Calculated properties

Within r²SCAN, a Ti atom occupying a Ga lattice site (Ti_Ga) in ZB gallium monoarsenide (minimum-energy configuration at every charge state) is found to have a minimum principal component of the elastic dipole tensor for q = 0 (positive = expansive) of 2.1 eV, an intermediate eigenvalue of the elastic dipole tensor in charge state 0 (positive for lattice expansion) of 2.1 eV and a maximum eigenvalue of the elastic dipole tensor Pij for q = 0 (positive = expansive) of 3.8 eV.
P on Si's site next to interstitial H in 3C-SiC [F-43m] (in its lowest form at each charge) was studied in DD-r²SCAN (remark: the pair may not be bound; not checked against measurements), where its lowest of the three principal elastic dipole components, charge +2, Fermi level pinned to the VBM (positive = lattice dilation) equals -4.3 eV, its middle eigenvalue of the elastic dipole tensor, charge state +2, EF at the valence band maximum (positive for lattice expansion) equals 0.6 eV and its highest elastic dipole principal value for the defect with charge +2, Fermi level at the top of the valence band (expansion positive) equals 3.0 eV.
N on O's site next to a vacancy of O in β-Ga2O3 [C2/m] (in its lowest form at each charge) was studied in r²SCAN (remark: not checked against measurements), where its lowest of the three principal elastic dipole components, charge +1, Fermi level pinned to the VBM (positive = lattice dilation) equals 5.7 eV, its middle eigenvalue of the elastic dipole tensor, charge state +1, EF at the valence band maximum (positive for lattice expansion) equals 6.6 eV and its highest elastic dipole principal value for the defect with charge +1, Fermi level at the top of the valence band (expansion positive) equals 12.1 eV.
Interstitial Ag in alpha-Al2O3 [R-3c] (in the lowest form on its migration path) was studied in GGA-PBEsol (remark: a rival form or path lies close; the supercell may bias an open shell's anisotropy; not checked against measurements), where its lowest of the three principal elastic dipole components, charge +2, Fermi level pinned to the VBM (positive = lattice dilation) equals 18.6 eV, its middle eigenvalue of the elastic dipole tensor, charge state +2, EF at the valence band maximum (positive for lattice expansion) equals 25.6 eV and its highest elastic dipole principal value for the defect with charge +2, Fermi level at the top of the valence band (expansion positive) equals 51.0 eV.
Within HSE, an interstitial Ag atom (Ag_i) in monoclinic hafnium(IV) oxide [P2_1/c] (minimum-energy configuration at every charge state) (remark: the supercell may bias an open shell's anisotropy; not checked against measurements) is found to have a lowest of the three principal elastic dipole components, charge +2, Fermi level pinned to the VBM (positive = lattice dilation) of 7.0 eV, a middle eigenvalue of the elastic dipole tensor, charge state +2, EF at the valence band maximum (positive for lattice expansion) of 18.2 eV and a highest elastic dipole principal value for the defect with charge +2, Fermi level at the top of the valence band (expansion positive) of 20.6 eV.
Within HSE, a H–vacancy defect pair (H_i–V_Sn) in cassiterite (tin(IV) oxide) (minimum-energy configuration at every charge state) (remark: not checked against measurements) is found to have a lowest of the three principal elastic dipole components, charge -3, Fermi level pinned to the VBM (positive = lattice dilation) of 6.2 eV, a middle eigenvalue of the elastic dipole tensor, charge state -3, EF at the valence band maximum (positive for lattice expansion) of 11.1 eV and a highest elastic dipole principal value for the defect with charge -3, Fermi level at the top of the valence band (expansion positive) of 12.7 eV.
Within r²SCAN, a P atom occupying a Si lattice site (P_Si) in C54-titanium disilicide (remark: not checked against measurements) is found to have a minimum principal component of the elastic dipole tensor (positive = expansive) of -2.9 eV, a P2, elastic dipole tensor eigenvalue with P1 ≤ P2 ≤ P3 (positive for expansion) of -0.9 eV and a largest eigenvalue of the defect force-dipole tensor (positive when the defect expands the lattice) of -0.6 eV.
An O atom occupying a N lattice site (O_N) in wurtzite aluminium nitride (minimum-energy configuration at every charge state) was studied in r²SCAN (remark: not checked against measurements), where its lowest of the three principal elastic dipole components, charge +1, Fermi level pinned to the VBM (positive = lattice dilation) equals -4.1 eV, its middle eigenvalue of the elastic dipole tensor, charge state +1, EF at the valence band maximum (positive for lattice expansion) equals -4.1 eV and its highest elastic dipole principal value for the defect with charge +1, Fermi level at the top of the valence band (expansion positive) equals 4.6 eV.
Be on Si's site in α-quartz SiO2 [P3221] (in its lowest form at each charge) was studied in r²SCAN (remark: not checked against measurements), where its lowest of the three principal elastic dipole components, charge -2, Fermi level pinned to the VBM (positive = lattice dilation) equals -2.5 eV, its middle eigenvalue of the elastic dipole tensor, charge state -2, EF at the valence band maximum (positive for lattice expansion) equals 0.0 eV and its highest elastic dipole principal value for the defect with charge -2, Fermi level at the top of the valence band (expansion positive) equals 0.5 eV.
Within HSE, a H–H defect pair (H_i–H_i) in β-trisilicon tetranitride (minimum-energy configuration at every charge state) (remark: not checked against measurements) is found to have a minimum principal component of the elastic dipole tensor for q = 0 (positive = expansive) of -0.7 eV, an intermediate eigenvalue of the elastic dipole tensor in charge state 0 (positive for lattice expansion) of 2.8 eV and a maximum eigenvalue of the elastic dipole tensor Pij for q = 0 (positive = expansive) of 2.8 eV.
An interstitial In atom (In_i) in wurtzite zinc monoxide (in the energetically most favorable arrangement on its migration route) was studied in GGA-PBEsol (remark: depends on the cell's size; not checked against measurements), where its lowest of the three principal elastic dipole components, charge +3, Fermi level pinned to the VBM (positive = lattice dilation) equals 21.0 eV, its middle eigenvalue of the elastic dipole tensor, charge state +3, EF at the valence band maximum (positive for lattice expansion) equals 25.1 eV and its highest elastic dipole principal value for the defect with charge +3, Fermi level at the top of the valence band (expansion positive) equals 27.0 eV.
Within HSE, a vacancy of O next to a vacancy of O in wurtzite BeO [P63mc] (in its lowest form at each charge) (remark: not checked against measurements) is found to have a lowest of the three principal elastic dipole components, charge +1, Fermi level pinned to the VBM (positive = lattice dilation) of -3.0 eV, a middle eigenvalue of the elastic dipole tensor, charge state +1, EF at the valence band maximum (positive for lattice expansion) of -2.1 eV and a highest elastic dipole principal value for the defect with charge +1, Fermi level at the top of the valence band (expansion positive) of 3.6 eV.
Within HSE, a Se atom occupying an O lattice site (Se_O) in baddeleyite (zirconium(IV) oxide) (minimum-energy configuration at every charge state) (remark: not checked against measurements) is found to have a minimum principal component of the elastic dipole tensor for q = 0 (positive = expansive) of -1.8 eV, an intermediate eigenvalue of the elastic dipole tensor in charge state 0 (positive for lattice expansion) of 10.4 eV and a maximum eigenvalue of the elastic dipole tensor Pij for q = 0 (positive = expansive) of 28.5 eV.
Within r²SCAN, substitutional W (W_C) in diamond (carbon) (minimum-energy configuration at every charge state) is found to have a lowest of the three principal elastic dipole components, charge -1, Fermi level pinned to the VBM (positive = lattice dilation) of 41.6 eV, a middle eigenvalue of the elastic dipole tensor, charge state -1, EF at the valence band maximum (positive for lattice expansion) of 41.6 eV and a highest elastic dipole principal value for the defect with charge -1, Fermi level at the top of the valence band (expansion positive) of 49.5 eV.
Within r²SCAN, a vacancy–Al defect pair (V_Rh–Al_Rh) in elemental rhodium [Fm-3m] (in the energetically most favorable arrangement on its migration route) (remark: a rival form or path lies close; the same calculation in PBEsol missed its lab check) is found to have a minimum principal component of the elastic dipole tensor (positive = expansive) of -8.8 eV, a P2, elastic dipole tensor eigenvalue with P1 ≤ P2 ≤ P3 (positive for expansion) of -8.6 eV and a largest eigenvalue of the defect force-dipole tensor (positive when the defect expands the lattice) of -8.4 eV.
A H–P defect pair (H_i–P_Si) in zircon-type hafnium(IV) silicate (minimum-energy configuration at every charge state) was studied in r²SCAN (remark: the pair may not be bound; not checked against measurements), where its lowest of the three principal elastic dipole components, charge +2, Fermi level pinned to the VBM (positive = lattice dilation) equals -1.7 eV, its middle eigenvalue of the elastic dipole tensor, charge state +2, EF at the valence band maximum (positive for lattice expansion) equals -0.4 eV and its highest elastic dipole principal value for the defect with charge +2, Fermi level at the top of the valence band (expansion positive) equals 5.5 eV.